Calculated properties

Compound  Symmetry  Case  Method  Remark  Result
SrPbCrNbO6  F-43m  -  MACE-MPA-0 (machine-learned potential)  -  incompressibility 162 GPa
monoclinic AsAl2BN4  Cm  pressure: 2 GPa  PBEsol  -  volume per atom 9.3 Å³ per atom
tetragonal AlGa2NSb2  I-4m2  -  RPBE  -  volume per atom 23.5 Å³ per atom
rock-salt TiN  Fm-3m  +2.25% biaxial strain in the (001) plane, other dimensions held  PET-OMAD-S (machine-learned potential)  -  strain energy 19.59 meV atom⁻¹; direction-averaged in-plane stress σip (positive for tension) 13.85 GPa
cubic CrN  -  -  PW91+SOC  not the ground state  magnetic moment 1.21 Bohr magnetons per atom
TiF3  -  free-standing 2D crystal, in-plane εxx = εyy = -2%  r2SCAN  -  magnetic moment 0.25 Bohr magnetons per atom
trigonal Sc2LuLaO6  P-3m1  +0.5% (0001) biaxial strain  CHGNet 0.3.0 (machine-learned potential)  -  strain energy 0.446 meV atom⁻¹; direction-averaged in-plane stress σip (positive for tension) 0.907 GPa
orthorhombic ordered SnS0.5Se0.5  Amm2  -  HSE06@PBE  doubtful  computed band gap 0.69 eV
CdMgSSe  Pmm2  -  r2SCAN  -  formation energy from the elements -1.17 eV/atom
Si5GeN8  Pm  +1.5% biaxial strain in the (001) plane  LDA  -  average electron effective mass 0.51 m0
tetragonal PbSnSr2O6  P4/mmm  -  PBE  -  theoretical density 6.705 g/cm3; mean NN distance 2.241 angstrom; unit cell dimension a 4.195 angstrom; c lattice constant 8.404 angstrom; ⟨d⟩ from the Sn site to its 6 NNs 2.075 angstrom
WMo3  P2/m  -  rVV10  -  density of states N(E) averaged over approximately EF ± 0.2 eV 0.572 states/eV per atom; Fermi velocity averaged over the Fermi surface 6.911 10⁵ m/s